Simulation summary

DFT-r2SCAN predicts that CuAl2-type FeGe2 has a bulk elastic modulus of 117 GPa.
DFT-r2SCAN gives Sn2Ga2S5 (No. 33) a bulk elastic modulus of 27 GPa.
r2SCAN+rVV10 predicts that CuGeAsS (Pca21) has a formation energy of -0.24 eV per atom.
r2SCAN+U gives alpha-B2O3 (No. 152) a formation energy of -2.63 eV per atom. Measurements on it find a formation enthalpy of -1273.6 kJ/mol, or -2.64 eV/atom (B2O3-I (hexagonal)).
DFT-HSE06 predicts that SnCdCu2Te2S2 (No. 42) has a computed minimum vertical gap between the valence and conduction bands of 0.63 eV, a ρ of 5.46 g/cc and an E_hull (compound itself excluded from the hull) of 47 meV/atom.
r2SCAN+rVV10, from the optical spectrum gives Ta4BTe8 (No. 55) a ħω_p (Drude) of 1.90 eV.
r2SCAN's bands fitted to HSE06's (with spin-orbit coupling) gives alpha-ScO2H (No. 62) (temperature: 300, bands: hse06, doping: 19) a band gap (+) or band overlap (−) of the band structure used, in HSE06 with SOC of 6.54 eV.
r2SCAN with the gap of HSE06, with independent particles predicts that alpha-Ta2SrO6 has a thin-film extinction coefficient (k) at λ = 532 nm of 0.00 and a thin-film refractive index (n) at λ = 532 nm of 2.11.